{"formula": "molybdenum iron gallium germanide MoFeGa2Ge2", "sg": "No. 115", "case": "+1.6% axial strain along [100] at fixed cross-section", "xc": "DFT-LDA", "magnetization M [μB/atom]": 0.3}